Task: estimate the DD-r2SCAN result for the S_As–V_Ga complex in CuAu-I ordered InGaAs2 (an ordered alloy, in its lowest form at each charge) (remark: not checked against measurements).
Answer: acceptor ionization energy (0/-) 0.06 eV, pressure coefficient of ε(0/-1) − EV -20 meV/GPa and pressure derivative of the (0/-1) level depth below the conduction-band minimum 120 meV/GPa

Q: What does r2SCAN with HSE06 band edges + a polaron self-interaction correction give for Au on Zn's site in Zn4SeS3 [P-43m] (an ordered alloy) (remark: spin-orbit coupling matters here, and is left out; less sure for a partly filled d or f shell; the host's gap may be too narrow; this method missed its lab check)?
A: The acceptor ionization energy (0/-) is 1.20 eV and the Ec − ε(0/-) is 1.84 eV.